At the scalar-relativistic r2SCAN level, the Ba–Tl pair (neutral atoms, isolated) (lowest electronic state found) shows a HOMO level at 0.9 Å separation of -2.73 eV, a HOMO level at 1 Å separation of -2.64 eV, a HOMO level at 1.1 Å separation of -2.64 eV, a HOMO level at 1.2 Å separation of -2.81 eV, a HOMO level at 1.3 Å separation of -2.87 eV and a HOMO level at 1.4 Å separation of -2.85 eV.

At the scalar-relativistic r2SCAN level, the S–Br pair (neutral atoms, isolated) (lowest electronic state found) shows a HOMO level at 1.8 Å separation of -5.13 eV and a HOMO level at 2 Å separation of -5.64 eV.

At the scalar-relativistic r2SCAN level, an isolated pair of neutral Al and Pb atoms (lowest electronic state found) shows a HOMO level at 2 Å separation of -4.49 eV, a HOMO level at 2.2 Å separation of -4.47 eV and a HOMO level at 2.4 Å separation of -4.63 eV.

At the scalar-relativistic r2SCAN level, the Mg–Co pair (neutral atoms, isolated) (lowest electronic state found) shows a HOMO level at 1 Å separation of -3.08 eV, a HOMO level at 1.1 Å separation of -3.34 eV, a HOMO level at 1.2 Å separation of -3.18 eV, a HOMO level at 1.3 Å separation of -2.71 eV, a HOMO level at 1.4 Å separation of -3.30 eV and a HOMO level at 1.5 Å separation of -3.24 eV.

At the scalar-relativistic r2SCAN level, an isolated pair of neutral Fe and Se atoms (lowest electronic state found) shows a HOMO level at 0.25 Å separation of -4.72 eV, a HOMO level at 0.3 Å separation of -4.94 eV, a HOMO level at 0.35 Å separation of -3.04 eV, a HOMO level at 0.4 Å separation of -2.24 eV, a HOMO level at 0.45 Å separation of -2.76 eV and a HOMO level at 0.5 Å separation of -2.85 eV.

According to scalar-relativistic r2SCAN, an isolated pair of neutral N and Xe atoms (lowest electronic state found) has a HOMO level at 1.1 Å separation of -4.52 eV, a HOMO level at 1.2 Å separation of -4.53 eV, a HOMO level at 1.3 Å separation of -4.56 eV, a HOMO level at 1.4 Å separation of -4.59 eV, a HOMO level at 1.5 Å separation of -4.61 eV and a HOMO level at 1.6 Å separation of -4.62 eV.

At the scalar-relativistic r2SCAN level, the Br–Kr pair (neutral atoms, isolated) (lowest electronic state found) shows a HOMO level at 2.2 Å separation of -5.44 eV, a HOMO level at 2.4 Å separation of -6.52 eV, a HOMO level at 2.6 Å separation of -7.19 eV, a HOMO level at 2.8 Å separation of -7.31 eV and a HOMO level at 3 Å separation of -7.43 eV.

At the scalar-relativistic r2SCAN level, the C–Ar pair (neutral atoms, isolated) (lowest electronic state found) shows a HOMO level at 1.4 Å separation of -4.92 eV, a HOMO level at 1.5 Å separation of -5.02 eV, a HOMO level at 1.6 Å separation of -5.13 eV, a HOMO level at 1.8 Å separation of -5.38 eV, a HOMO level at 2 Å separation of -5.64 eV and a HOMO level at 2.2 Å separation of -5.88 eV.

At the scalar-relativistic r2SCAN level, the Mg–Te pair (neutral atoms, isolated) (lowest electronic state found) shows a HOMO level at 2 Å separation of -5.34 eV, a HOMO level at 2.2 Å separation of -5.06 eV and a HOMO level at 2.4 Å separation of -4.87 eV.

According to scalar-relativistic r2SCAN, the V–Mn pair (neutral atoms, isolated) (lowest electronic state found) has a HOMO level at 0.5 Å separation of -3.96 eV, a HOMO level at 0.6 Å separation of -4.05 eV, a HOMO level at 0.7 Å separation of -4.28 eV, a HOMO level at 0.8 Å separation of -4.11 eV, a HOMO level at 0.9 Å separation of -4.00 eV and a HOMO level at 1 Å separation of -3.95 eV.

According to scalar-relativistic r2SCAN, the V–Ba pair (neutral atoms, isolated) (lowest electronic state found) has a HOMO level at 0.7 Å separation of -3.78 eV, a HOMO level at 0.8 Å separation of -3.38 eV, a HOMO level at 0.9 Å separation of -3.55 eV, a HOMO level at 1 Å separation of -4.15 eV, a HOMO level at 1.1 Å separation of -4.14 eV and a HOMO level at 1.2 Å separation of -3.52 eV.

According to scalar-relativistic r2SCAN, the N–Sc pair (neutral atoms, isolated) (lowest electronic state found) (remark: the basis may hold a barely bound electron too tightly) has a HOMO level at 0.5 Å separation of -0.98 eV.

According to scalar-relativistic r2SCAN, the Xe–Cs pair (neutral atoms, isolated) (lowest electronic state found) has a HOMO level at 1.4 Å separation of -2.72 eV, a HOMO level at 1.5 Å separation of -2.73 eV, a HOMO level at 1.6 Å separation of -2.77 eV, a HOMO level at 1.8 Å separation of -2.91 eV, a HOMO level at 2 Å separation of -2.51 eV and a HOMO level at 2.2 Å separation of -2.31 eV.

At the scalar-relativistic r2SCAN level, the Mg–Mn pair (neutral atoms, isolated) (lowest electronic state found) shows a HOMO level at 2.8 Å separation of -3.67 eV and a HOMO level at 3 Å separation of -3.80 eV.

At the scalar-relativistic r2SCAN level, an isolated neutral Li–Li atom pair (lowest electronic state found) shows a HOMO level at 2 Å separation of -3.46 eV and a HOMO level at 2.2 Å separation of -3.37 eV.

According to scalar-relativistic r2SCAN, the Na–P pair (neutral atoms, isolated) (lowest electronic state found) has a HOMO level at 0.8 Å separation of -4.94 eV, a HOMO level at 0.9 Å separation of -4.80 eV, a HOMO level at 1 Å separation of -4.71 eV, a HOMO level at 1.1 Å separation of -4.66 eV, a HOMO level at 1.2 Å separation of -4.62 eV and a HOMO level at 1.3 Å separation of -4.57 eV.

At the scalar-relativistic r2SCAN level, the Ni–Tc pair (neutral atoms, isolated) (lowest electronic state found) shows a HOMO level at 0.3 Å separation of -3.43 eV, a HOMO level at 0.35 Å separation of -4.17 eV, a HOMO level at 0.4 Å separation of -4.45 eV, a HOMO level at 0.45 Å separation of -4.60 eV, a HOMO level at 0.5 Å separation of -4.58 eV and a HOMO level at 0.6 Å separation of -4.56 eV.

At the scalar-relativistic r2SCAN level, an isolated pair of neutral As and Re atoms (lowest electronic state found) shows a HOMO level at 0.8 Å separation of -4.57 eV, a HOMO level at 0.9 Å separation of -4.64 eV, a HOMO level at 1 Å separation of -4.70 eV, a HOMO level at 1.1 Å separation of -4.72 eV, a HOMO level at 1.2 Å separation of -4.62 eV and a HOMO level at 1.3 Å separation of -4.58 eV.

At the scalar-relativistic r2SCAN level, an isolated pair of neutral Ag and Hg atoms (lowest electronic state found) shows a HOMO level at 2.6 Å separation of -4.44 eV.

At the scalar-relativistic r2SCAN level, an isolated pair of neutral Fe and Te atoms (lowest electronic state found) shows a HOMO level at 0.3 Å separation of -4.22 eV, a HOMO level at 0.35 Å separation of -2.99 eV, a HOMO level at 0.4 Å separation of -5.69 eV, a HOMO level at 0.45 Å separation of -6.40 eV, a HOMO level at 0.5 Å separation of -5.46 eV and a HOMO level at 0.6 Å separation of -5.28 eV.

At the scalar-relativistic r2SCAN level, an isolated pair of neutral Mn and Lu atoms (lowest electronic state found) shows a HOMO level at 2.2 Å separation of -3.71 eV.

According to scalar-relativistic r2SCAN, the Na–Hg pair (neutral atoms, isolated) (lowest electronic state found) has a HOMO level at 0.25 Å separation of -2.72 eV, a HOMO level at 0.3 Å separation of -2.60 eV, a HOMO level at 0.35 Å separation of -3.64 eV, a HOMO level at 0.4 Å separation of -4.98 eV, a HOMO level at 0.45 Å separation of -5.42 eV and a HOMO level at 0.5 Å separation of -6.14 eV.

At the scalar-relativistic r2SCAN level, the Al–Ti pair (neutral atoms, isolated) (lowest electronic state found) shows a HOMO level at 1.6 Å separation of -3.73 eV, a HOMO level at 1.8 Å separation of -3.87 eV, a HOMO level at 2 Å separation of -3.92 eV and a HOMO level at 2.2 Å separation of -3.90 eV.

According to scalar-relativistic r2SCAN, the F–Te pair (neutral atoms, isolated) (lowest electronic state found) has a HOMO level at 1.1 Å separation of -4.18 eV, a HOMO level at 1.2 Å separation of -4.24 eV, a HOMO level at 1.3 Å separation of -4.38 eV, a HOMO level at 1.4 Å separation of -4.57 eV, a HOMO level at 1.5 Å separation of -4.77 eV and a HOMO level at 1.6 Å separation of -4.99 eV.

At the scalar-relativistic r2SCAN level, the Br–Bi pair (neutral atoms, isolated) (lowest electronic state found) shows a HOMO level at 2.4 Å separation of -5.21 eV.

At the scalar-relativistic r2SCAN level, the Ni–Cd pair (neutral atoms, isolated) (lowest electronic state found) shows a HOMO level at 2.2 Å separation of -4.25 eV and a HOMO level at 2.4 Å separation of -4.01 eV.

At the scalar-relativistic r2SCAN level, the Cr–As pair (neutral atoms, isolated) (lowest electronic state found) shows a HOMO level at 1.2 Å separation of -3.95 eV, a HOMO level at 1.3 Å separation of -3.76 eV, a HOMO level at 1.4 Å separation of -3.89 eV, a HOMO level at 1.5 Å separation of -4.41 eV, a HOMO level at 1.6 Å separation of -4.81 eV and a HOMO level at 1.8 Å separation of -5.13 eV.

At the scalar-relativistic r2SCAN level, the Sb–Te pair (neutral atoms, isolated) (lowest electronic state found) shows a HOMO level at 0.35 Å separation of -1.92 eV, a HOMO level at 0.4 Å separation of -1.27 eV, a HOMO level at 0.45 Å separation of -3.29 eV, a HOMO level at 0.5 Å separation of -4.72 eV, a HOMO level at 0.6 Å separation of -4.89 eV and a HOMO level at 0.7 Å separation of -4.23 eV.

According to scalar-relativistic r2SCAN, the Ge–Hg pair (neutral atoms, isolated) (lowest electronic state found) has a HOMO level at 1.4 Å separation of -5.42 eV, a HOMO level at 1.5 Å separation of -5.29 eV, a HOMO level at 1.6 Å separation of -5.18 eV, a HOMO level at 1.8 Å separation of -5.01 eV, a HOMO level at 2 Å separation of -4.86 eV and a HOMO level at 2.2 Å separation of -4.73 eV.

At the scalar-relativistic r2SCAN level, the Mg–Si pair (neutral atoms, isolated) (lowest electronic state found) shows a HOMO level at 0.1 Å separation of -2.53 eV, a HOMO level at 0.125 Å separation of -1.68 eV, a HOMO level at 0.15 Å separation of -1.36 eV, a HOMO level at 0.2 Å separation of -4.07 eV, a HOMO level at 0.25 Å separation of -4.57 eV and a HOMO level at 0.3 Å separation of -4.99 eV.

At the scalar-relativistic r2SCAN level, an isolated pair of neutral B and Co atoms (lowest electronic state found) shows a HOMO level at 0.1 Å separation of -4.13 eV, a HOMO level at 0.125 Å separation of -4.08 eV, a HOMO level at 0.15 Å separation of -4.01 eV, a HOMO level at 0.2 Å separation of -3.82 eV, a HOMO level at 0.25 Å separation of -3.81 eV and a HOMO level at 0.3 Å separation of -3.81 eV.

At the scalar-relativistic r2SCAN level, the Ga–Pd pair (neutral atoms, isolated) (lowest electronic state found) shows a HOMO level at 0.3 Å separation of -1.54 eV, a HOMO level at 0.35 Å separation of -5.81 eV, a HOMO level at 0.4 Å separation of -6.21 eV, a HOMO level at 0.45 Å separation of -5.27 eV, a HOMO level at 0.5 Å separation of -4.94 eV and a HOMO level at 0.6 Å separation of -3.68 eV.